Simulation summary

## Mn6RuPd in P-6m2
SCAN results
density of states within about 0.2 eV of the Fermi level: 1.093 states/eV per atom

## AlTaC2 in P4/mmm
PBEsol results
density of states within about 0.2 eV of the Fermi level: 0.224 states/eV per atom
mean Fermi velocity: 4.982 10⁵ m/s
shear modulus (Hill average): 179.0 GPa
Young's modulus (Hill average): 440.3 GPa
elastic constant C11: 532.7 GPa
elastic constant C12: 176.2 GPa

## MoReS4 in P-6m2, at 2 GPa
optB88-vdW results
density of states within about 0.2 eV of the Fermi level: 0.522 states/eV per atom

## B2 MgLu in Pm-3m
r²SCAN results
density of states within about 0.2 eV of the Fermi level: 0.959 states/eV per atom
mean Fermi velocity: 4.391 10⁵ m/s

## Ni2Ge in P63/mmc, -1% (0001) biaxial strain
WC results
density of states within about 0.2 eV of the Fermi level: 0.605 states/eV per atom
energy relative to the unstrained cell: 3.564 meV/atom
mean in-plane stress, positive in tension: -5.266 GPa

## CeLaFe2Ge2 in P4mm, constrained to the CeLaFe2Si2 lattice
MS2 results
remark: doubtful
density of states within about 0.2 eV of the Fermi level: 0.718 states/eV per atom

## Ti2NbN3 in P-3m1, constrained to the Zr2NbN3 lattice
AM05 results
density of states within about 0.2 eV of the Fermi level: 0.569 states/eV per atom

## HfTi3N4 in Cmmm, -1% biaxial strain in the (001) plane
LDA (VWN) results
density of states within about 0.2 eV of the Fermi level: 0.408 states/eV per atom